Simulation summary

crystal	symmetry	system	functional	remark	result
ZrTa₂Nb₃N₆ (zirconium tantalum niobium nitride)	Cm	+1.5% uniaxial strain along [001]	vdW-DF-cx	-	N(E) within ~0.4 eV of E_F 0.278 states/eV per atom
C₅GeSi₆	Cm	-	PBE	-	N(E) within ~0.4 eV of E_F 0.086 states/eV per atom
Fe₃MnPt₃Ni₅ intermetallic	Pmmm	-	LDA	-	N(E) within ~0.4 eV of E_F 0.990 states/eV per atom; spin polarisation near the Fermi level -43.11 %; largest atomic spin magnetic moment 3.211 μ_B
SrLiSn intermetallic	P6₃/mmc	+1% biaxial strain in the (0001) plane	LDA	doubtful	N(E) within ~0.4 eV of E_F 0.215 states/eV per atom
Ga3B3N5As	P3m1	at 0.5 GPa	r2SCAN	-	N(E) within ~0.4 eV of E_F 0.108 states/eV per atom
Si3C2Ge	Cmc21	-	SCAN	-	N(E) within ~0.4 eV of E_F 0.193 states/eV per atom
TaMo₃S₈ (tantalum molybdenum sulfide)	Imm2	+1.5% biaxial strain in the (010) plane	LDA	-	N(E) within ~0.4 eV of E_F 0.268 states/eV per atom; strain energy 6.703 meV atom⁻¹; mean in-plane normal stress in the tension-positive convention 4.136 GPa
B₃Ga₃N₄P₂	P3m1	at 1.5 GPa	LDA	-	N(E) within ~0.4 eV of E_F 0.246 states/eV per atom
VCo₂NiSi₂ (vanadium cobalt nickel silicide)	P2₁/m	-1% uniaxial strain along [001]	revPBE	-	N(E) within ~0.4 eV of E_F 0.867 states/eV per atom
La₂CoIn₅Ga₅ intermetallic	I4̄m2	+1% biaxial strain in the (100) plane	PBE	-	N(E) within ~0.4 eV of E_F 0.402 states/eV per atom; strain energy 1.133 meV atom⁻¹; mean in-plane normal stress in the tension-positive convention 0.729 GPa
HfRuTi₂O₈ (hafnium ruthenium titanium oxide)	C2/m	on the lattice of HfZrTi2O8	WC	-	N(E) within ~0.4 eV of E_F 0.294 states/eV per atom; spin polarisation near the Fermi level -68.18 %; largest atomic spin magnetic moment 1.342 μ_B
ordered ReS₁.₅Se₀.₅	P6̄m2	-	vdW-DF-cx	-	N(E) within ~0.4 eV of E_F 0.784 states/eV per atom
Ge₂HfS₈Zr	P422	-	PBE	-	N(E) within ~0.4 eV of E_F 0.096 states/eV per atom
Nb2S2SeTe	P3m1	P3m1 order with 31% unlike pairs	PBE+D3(BJ)	doubtful	N(E) within ~0.4 eV of E_F 0.759 states/eV per atom
ScAlSi (scandium aluminum silicide)	P6̄m2	-	PBE	-	N(E) within ~0.4 eV of E_F 0.275 states/eV per atom; maximum zone-centre phonon frequency ω_max of the modelled cell 465.8 cm^-1
monoclinic C₅Nb₆	-	+1.2% biaxial strain in the (001) plane	optB88-vdW	-	N(E) within ~0.4 eV of E_F 0.349 states/eV per atom
MnP-type rhodium germanide	-	-	PBE	-	N(E) within ~0.4 eV of E_F 0.455 states/eV per atom
Ta5HfC3Si3	Cm	-	PBE	-	N(E) within ~0.4 eV of E_F 0.397 states/eV per atom
W₂MoReS₈ (tungsten molybdenum rhenium sulfide)	P3m1	-	PBE+D3(BJ)	-	N(E) within ~0.4 eV of E_F 0.250 states/eV per atom
CN₂Ti₂V	C2/m	Immm order	r2SCAN	-	N(E) within ~0.4 eV of E_F 0.438 states/eV per atom
SnReS₄ (tin rhenium sulfide)	Imma	-	r2SCAN	-	N(E) within ~0.4 eV of E_F 0.470 states/eV per atom; spin polarisation near the Fermi level 3.43 %; largest atomic spin magnetic moment 0.544 μ_B
TiTaNbC₃ (titanium tantalum niobium carbide)	Pm	-	PBEsol	-	N(E) within ~0.4 eV of E_F 0.320 states/eV per atom
Ni8GeSi7	Cm	-0.8% biaxial strain in the (001) plane	r2SCAN	-	N(E) within ~0.4 eV of E_F 0.265 states/eV per atom; mean in-plane normal stress in the tension-positive convention -2.263 GPa
LiZn₂O₃ (lithium zinc oxide)	C2/c	on the lattice of LiMn2O3	r2SCAN	doubtful	N(E) within ~0.4 eV of E_F 0.474 states/eV per atom
Al₂GaIn₅N₆Sb₂	Pm	-	rSCAN	-	N(E) within ~0.4 eV of E_F 0.134 states/eV per atom
TiNb₄VN₆ (titanium niobium vanadium nitride)	Pmm2	-	BLYP	-	N(E) within ~0.4 eV of E_F 0.548 states/eV per atom
LiAg₃O₂ (lithium silver oxide)	Pn3̄m	on the lattice of Na3LiO2	PBEsol	-	N(E) within ~0.4 eV of E_F 0.532 states/eV per atom
orthorhombic lanthanum titanium trioxide	-	-	LAK	doubtful: the average over energy may be far from the value at the Fermi level itself, and can even change the other way	N(E) within ~0.4 eV of E_F 0.438 states/eV per atom
C₅Ge₂Si₅	P3m1	at 2 GPa	SCAN	-	N(E) within ~0.4 eV of E_F 0.201 states/eV per atom
AlC₄SiTi₆	P6̄m2	+1% biaxial strain in the (0001) plane	LDA	doubtful: the average over energy may be far from the value at the Fermi level itself, and can even change the other way	N(E) within ~0.4 eV of E_F 0.320 states/eV per atom
Be₅Fe₂Al₄ intermetallic	C2/m	-	MS2	-	N(E) within ~0.4 eV of E_F 0.356 states/eV per atom
Nb₂S₅Se₃W₂	P3m1	-	PBE+D3(BJ)	doubtful	N(E) within ~0.4 eV of E_F 0.371 states/eV per atom